Calculated properties

According to DFT-HSE06, O interstitial in low-density amorphous InGaZnO₄ (5.24 g/cm³) (at a site where it rests at charge 0 as a peroxide ion, with O bonded to Ga at 1.99 Å, In at 2.21 Å, and O bonded to Zn at 2.07 Å, In at 2.25 Å, Zn at 2.29 Å) (remark: a learned potential made the glass; not checked against measurements, and a related check on crystals missed; a single hole may be bound too weakly; one site in one model; includes a lasting rearrangement of the glass; a lower form of another sort isn't counted) has a (-1/-2) defect level below the bottom of the conduction band of 1.92 eV and a (-1/-2) defect level above the top of the valence band of 0.57 eV.